Simulation summary

With r²SCAN, we obtain for interstitial O near the interface of amorphous Al2O3 on amorphous InGa3Zn2O8 (0.9 Å into the amorphous InGa3Zn2O8 from interface 2, bonded to 1 Al + 1 In + 1 O at charge +2, bonded to 1 Ga + 1 In + 1 Zn at charge -2) (remark: one site in one model; the glass itself may hold the carrier; includes a wider rearrangement of the stack; the defect moves or rebonds away from this site; not converged with the cell's size; its depth differs with its charge; the same calculation in HSE06 missed its lab check) a thermodynamic transition level ε(0/-2) relative to the valence band maximum of amorphous InGa3Zn2O8 of 0.58 eV.

With r²SCAN, we obtain for an O vacancy with added N near the interface of amorphous HfO2 on amorphous InGa3Zn2O8 (1.0 Å into the amorphous HfO2 from interface 1) (remark: one site in one model; one charge is only metastable; includes a wider rearrangement of the stack; the same calculation in HSE06 missed its lab check) a thermodynamic transition level ε(+3/+2) relative to the valence band maximum of amorphous InGa3Zn2O8 of 1.74 eV.